clean (111) surface of platinum, Si atom (bonded to 3 C and Cl) of intact adsorbed SiMe3Cl, coverage 0.94 per nm² / r2SCAN+rVV10 (remark: at best metastable, as a reacted form is lower) / smallest bond length d(Si–C): 1.85 Å / maximum bond distance r_max(Si–C): 1.86 Å / r(Si-Cl): 2.14 Å / vertical distance above the highest heavy atom of the adsorbate-free surface: 3.8 Å